First-principles data

With r²SCAN, we obtain for monolayer NbOCl<sub>2</sub> in the NbOI<sub>2</sub> structure (at -2% strain along the metal-oxygen chain axis with the other axis held, relaxed from a polar start) (remark: not checked against measurements) a lattice constant along the metal–oxygen chains of 3.803 Å, a cell length along the halogen-bridged axis of 6.712 Å, a thickness between the outermost atomic planes of 3.91 Å, a M–M bond alternation across the halogen bridges, long minus short of 0.845 Å, an in-plane electric polarisation (P_2D) of 57 pC/m and a mean effective charge of a metal cation over its polar off-centre shift of 10.5 e.
Calculations on an NbOI2-type monolayer of TaOBr2 (relaxed from a polar start) with LDA (remark: not checked against measurements; it has no polar well) yield a lattice constant along the metal–oxygen chains of 3.822 Å, a cell length along the halogen-bridged axis of 6.850 Å, a thickness between the outermost atomic planes of 4.17 Å and a M–M bond alternation across the halogen bridges, long minus short of 0.963 Å.
Calculations on an NbOI<sub>2</sub>-type monolayer of NbOClBr (Cl above, Br below) (relaxed from a polar start) with r²SCAN+rVV10 yield a lattice constant along the metal–oxygen chains of 3.867 Å, a cell length along the halogen-bridged axis of 6.847 Å and a M–M bond alternation across the halogen bridges, long minus short of 0.916 Å.